Calculated properties

* monoclinic NH4FePO4·H2O (space group Pc): r2SCAN+U+rVV10 and HSE06 (remark: signs depend on the cell's orientation) piezoelectric stress coefficient (e11) 0.06 C/m², piezoelectric stress coefficient (e12) -0.07 C/m², piezoelectric stress coefficient (e13) 0.38 C/m², piezoelectric stress coefficient (e15) 0.06 C/m², piezoelectric stress coefficient (e24) -0.05 C/m², piezoelectric stress coefficient (e26) 0.00 C/m²
* LaMgFeSnO6 (space group Pc): r2SCAN+U and HSE06 (remark: signs depend on the cell's orientation) piezoelectric stress coefficient (e31) -0.12 C/m², piezoelectric stress coefficient (e32) -0.05 C/m², piezoelectric stress coefficient (e33) -0.50 C/m², piezoelectric stress coefficient (e35) -0.30 C/m²
* hexagonal La3FeAlS7 (space group P6_3): r2SCAN and HSE06 (remark: signs depend on the cell's orientation) piezoelectric stress coefficient (e14) -0.11 C/m², piezoelectric stress coefficient (e15) 0.09 C/m², piezoelectric stress coefficient (e31) 0.17 C/m², piezoelectric stress coefficient (e33) -1.70 C/m²
* monoclinic Bi4Te3Se3 (space group Cm): r2SCAN+rVV10 and r2SCAN (remark: signs depend on the cell's orientation) piezoelectric stress coefficient (e31) 0.03 C/m², piezoelectric stress coefficient (e32) -0.13 C/m², piezoelectric stress coefficient (e33) 0.11 C/m², piezoelectric stress coefficient (e35) 0.07 C/m²
* orthorhombic Al4GeS7 (space group Pmn2_1): DFT (r2SCAN) (remark: signs depend on the cell's orientation) piezoelectric stress coefficient (e15) 0.31 C/m², piezoelectric stress coefficient (e24) 0.22 C/m², piezoelectric stress coefficient (e31) -0.04 C/m², piezoelectric stress coefficient (e32) 0.12 C/m², piezoelectric stress coefficient (e33) 0.47 C/m²
* tetragonal MgBeSn2P4 (space group I-4): DFT (r2SCAN) (remark: signs depend on the cell's orientation) piezoelectric stress coefficient (e14) 0.04 C/m², piezoelectric stress coefficient (e15) -0.02 C/m², piezoelectric stress coefficient (e31) -0.03 C/m², piezoelectric stress coefficient (e36) 0.01 C/m²
* tetragonal HgBeSe2 (space group I-42d): DFT (r2SCAN) (remark: signs depend on the cell's orientation) piezoelectric stress coefficient (e14) 0.23 C/m², piezoelectric stress coefficient (e36) -0.07 C/m²
* CdC7H2O6·3H2O (space group P1): DFT (r2SCAN) (remark: signs depend on the cell's orientation) piezoelectric stress coefficient (e11) 0.31 C/m², piezoelectric stress coefficient (e12) 0.06 C/m², piezoelectric stress coefficient (e13) 0.09 C/m², piezoelectric stress coefficient (e14) 0.02 C/m², piezoelectric stress coefficient (e15) 0.11 C/m², piezoelectric stress coefficient (e16) -0.01 C/m²
* tetragonal Ag2GaAlSe4 (space group I-4): r2SCAN+rVV10 and r2SCAN (remark: signs depend on the cell's orientation) piezoelectric stress coefficient (e14) 0.33 C/m², piezoelectric stress coefficient (e15) 0.00 C/m², piezoelectric stress coefficient (e31) 0.01 C/m², piezoelectric stress coefficient (e36) 0.08 C/m²
* monoclinic Zn2TeS (space group Cm): DFT (r2SCAN) (remark: signs depend on the cell's orientation) piezoelectric stress coefficient (e11) 0.01 C/m², piezoelectric stress coefficient (e12) 0.03 C/m², piezoelectric stress coefficient (e13) 0.04 C/m², piezoelectric stress coefficient (e15) 0.00 C/m², piezoelectric stress coefficient (e24) 0.04 C/m², piezoelectric stress coefficient (e26) 0.02 C/m²
* orthorhombic Mg2CdTeSe2 (space group Cmc2_1): r2SCAN+rVV10 and r2SCAN (remark: signs depend on the cell's orientation) piezoelectric stress coefficient (e15) -0.15 C/m², piezoelectric stress coefficient (e24) -0.16 C/m², piezoelectric stress coefficient (e31) -0.14 C/m², piezoelectric stress coefficient (e32) -0.15 C/m², piezoelectric stress coefficient (e33) 0.33 C/m²
* triclinic Ag2NiGeS4 (space group P1): r2SCAN and PBEsol+U (remark: signs depend on the cell's orientation) piezoelectric stress coefficient (e31) 0.01 C/m², piezoelectric stress coefficient (e32) 0.03 C/m², piezoelectric stress coefficient (e33) -0.06 C/m², piezoelectric stress coefficient (e34) 0.02 C/m², piezoelectric stress coefficient (e35) 0.00 C/m², piezoelectric stress coefficient (e36) 0.03 C/m²
* tetragonal MgBeSn2As4 (space group I-4): r2SCAN+rVV10 and r2SCAN (remark: signs depend on the cell's orientation) piezoelectric stress coefficient (e14) 0.04 C/m², piezoelectric stress coefficient (e15) -0.02 C/m², piezoelectric stress coefficient (e31) -0.04 C/m², piezoelectric stress coefficient (e36) -0.03 C/m²
* rhombohedral MgZnTeSe (space group R3m): r2SCAN+rVV10 and r2SCAN (remark: signs depend on the cell's orientation) piezoelectric stress coefficient (e15) 0.05 C/m², piezoelectric stress coefficient (e22) 0.09 C/m², piezoelectric stress coefficient (e31) 0.08 C/m², piezoelectric stress coefficient (e33) -0.17 C/m²
* tetragonal Mg2ZnMoN4 (space group I-42m): DFT (r2SCAN) (remark: signs depend on the cell's orientation) piezoelectric stress coefficient (e14) -0.40 C/m², piezoelectric stress coefficient (e36) -0.35 C/m²
* triclinic ZnGa2TeS3 (space group P1): DFT (r2SCAN) (remark: signs depend on the cell's orientation) piezoelectric stress coefficient (e11) 0.09 C/m², piezoelectric stress coefficient (e12) 0.05 C/m², piezoelectric stress coefficient (e13) 0.04 C/m², piezoelectric stress coefficient (e14) -0.04 C/m², piezoelectric stress coefficient (e15) -0.06 C/m², piezoelectric stress coefficient (e16) 0.03 C/m²
* cubic IrAsTe (space group P2_13): DFT (r2SCAN) (remark: signs depend on the cell's orientation) piezoelectric stress coefficient (e14) 0.14 C/m²
* NaSm3SiS7 (space group P63): DFT (r2SCAN) (remark: signs depend on the cell's orientation) piezoelectric stress coefficient (e14) -0.13 C/m², piezoelectric stress coefficient (e15) -0.24 C/m², piezoelectric stress coefficient (e31) -0.38 C/m², piezoelectric stress coefficient (e33) 1.15 C/m²
* orthorhombic ScNbPt2Sn2 (space group Pmn2_1): DFT (r2SCAN) (remark: signs depend on the cell's orientation) piezoelectric stress coefficient (e15) 0.18 C/m², piezoelectric stress coefficient (e24) -0.13 C/m², piezoelectric stress coefficient (e31) 0.11 C/m², piezoelectric stress coefficient (e32) -0.16 C/m², piezoelectric stress coefficient (e33) 0.03 C/m²
* tetragonal zinc indium telluride (space group P-42m): r2SCAN+rVV10 and r2SCAN (remark: signs depend on the cell's orientation) piezoelectric stress coefficient (e14) 0.15 C/m², piezoelectric stress coefficient (e36) 0.17 C/m²
* Ag3Cu3P2S8 (space group P1): DFT (r2SCAN) (remark: signs depend on the cell's orientation) piezoelectric stress coefficient (e11) 0.34 C/m², piezoelectric stress coefficient (e12) -0.15 C/m², piezoelectric stress coefficient (e13) -0.18 C/m², piezoelectric stress coefficient (e14) 0.01 C/m², piezoelectric stress coefficient (e15) -0.01 C/m², piezoelectric stress coefficient (e16) -0.01 C/m²
* Sr2ZnZrS5 (space group Cmc21): DFT (r2SCAN) (remark: signs depend on the cell's orientation) piezoelectric stress coefficient (e15) 0.07 C/m², piezoelectric stress coefficient (e24) -0.06 C/m², piezoelectric stress coefficient (e31) 0.13 C/m², piezoelectric stress coefficient (e32) 0.27 C/m², piezoelectric stress coefficient (e33) 0.46 C/m²
* monoclinic CuCdAlS3 (space group Cm): DFT (r2SCAN) (remark: signs depend on the cell's orientation) piezoelectric stress coefficient (e11) 0.38 C/m², piezoelectric stress coefficient (e12) -0.14 C/m², piezoelectric stress coefficient (e13) -0.15 C/m², piezoelectric stress coefficient (e15) -0.08 C/m², piezoelectric stress coefficient (e24) 0.18 C/m², piezoelectric stress coefficient (e26) -0.15 C/m²
* tetragonal Cd3BeS4 (space group I-42m): DFT (r2SCAN) (remark: signs depend on the cell's orientation) piezoelectric stress coefficient (e14) -0.26 C/m², piezoelectric stress coefficient (e36) -0.21 C/m²